Compound & Space group & Case & experimental value & Theory & Remark & Result \\
\hline
PbCrO3 & Pm-3m & on the lattice of PbVO3 & unstrained PbCrO3 (perovskite, Pm-3m): ordered moment = 1.9 μB (for Cr, neutron diffraction) & DFT (PBE) & - & average DOS within approximately ±0.2 eV of the Fermi level 0.604 states/eV per atom; spin polarization near the Fermi level 100 %; maximum atom-resolved spin moment 1.953 μ_B \\
CaCd & R$\bar{3}$m & - & - & optB88-vdW & doubtful: it relaxed to a cell whose proportions differ from the given one's by over 8% & average DOS within approximately ±0.2 eV of the Fermi level 0.810 states/eV per atom \\
TaSe$_2$ & - & freestanding sheet & - & DFT-LDA & - & formation enthalpy -0.74 eV atom⁻¹ \\
Co$_3$Ni$_2$Si$_{10}$ & R$\bar{3}$m & - & - & MACE-MPA-0 (machine-learned potential) & - & G$_{VRH}$ 64.21 GPa; polycrystalline Young's modulus (Hill) 172.5 GPa; C$_{11}$ 288.5 GPa; C$_{12}$ 140.8 GPa; C$_{13}$ 122.4 GPa; C$_{33}$ 303.8 GPa \\
ReRu$_3$ & P6$_3$/mmc & (10$\bar{1}$0) in-plane biaxial strain of +2.25% & - & r2SCAN meta-GGA & - & calculated energy band gap 0.00 eV \\
PdNi$_3$Sn$_2$Si$_2$ & Pm & - & - & DFT (PBEsol) & - & volume per atom 15.0 Å³/atom \\
LaMnZn$_2$ & P4/mmm & - & - & DFT (PBE) & - & average DOS within approximately ±0.2 eV of the Fermi level 0.768 states/eV per atom; mean carrier speed at the Fermi energy 3.752 10⁵ m/s; spin polarization near the Fermi level -13.19 %; maximum atom-resolved spin moment 3.347 μ_B \\
Sr2H3I & P-3m1 & +2% uniaxial strain along [1-100] & - & DFT-LDA & - & hole effective mass (harmonic mean over directions) 0.266 m_0; E(ε) − E(0) 1.182 meV/atom; axial stress under uniaxial loading (tensile positive) 1.153 GPa \\
Ga$_2$Al$_3$PSb$_4$ & R3m & (0001) in-plane biaxial strain of +2% & - & r2SCAN meta-GGA & - & perpendicular strain ε$_⊥$ along the (0001) normal -0.916 % \\
SnAl$_2$ & Pnnm & - & - & DFT (PBE) & - & formation enthalpy 0.31 eV atom⁻¹ \\
ordered In$_{0.25}$Ga$_{0.25}$Al$_{0.5}$N & Pm & under biaxial strain of +1% in the (001) plane & - & DFT (PBE) & - & unit-cell edge length a 5.319 Å; lattice constant b 3.278 Å; c lattice constant 5.650 Å; mass density 4.964 g cm⁻³; average nearest-neighbor distance 1.943 Å; d$_{min}$(In–first shell) 2.112 Å \\
thortveitite-type In$_2$Si$_2$O$_7$ & - & - & - & PW91 & doubtful: it includes the strain energy of another functional's geometry & formation enthalpy -2.23 eV atom⁻¹ \\
ferroelectric LiNbO3 & R3c & - & - & DFT-LDA & - & hole effective mass (harmonic mean over directions) 1.840 m_0 \\
Y3InO & Pm-3m & - & - & DFT (PBEsol) & - & compression modulus 90 GPa \\
α-WO$_3$ & P4/ncc & (100) in-plane biaxial strain of -1.5% & - & DFT (PBE) & doubtful & hole effective mass (harmonic mean over directions) 1.832 m_0 \\
GeZrN$_2$ & P$\bar{6}$m2 & - & - & DFT (PBE) & - & formation enthalpy -0.38 eV atom⁻¹ \\